Compound; Functional; Remark; Nearest-neighbor Nb distance at the lowest-energy site [Å]; Adatom height at the lowest-energy site, relative to the outermost atom of the clean surface [Å]; Bader charge at the most stable site [e]; abs(m_s) of the adatom from Hirshfeld partitioning, lowest-energy adsorption site [μ_B]
Mo monomer on a pseudomorphic Nb monolayer supported on Mo(110); r2SCAN+rVV10; the added element's arrangement is assumed; 2.46; 1.83; -0.45; 0.00